Calculated properties

Compound; Symmetry; Method; Enthalpy of formation [eV/atom]
triclinic B4As4S7; P-1, triclinic; r²SCAN+D4; -0.31
triclinic Al7GeW12O48; P1, triclinic; DFT-r2SCAN; -2.51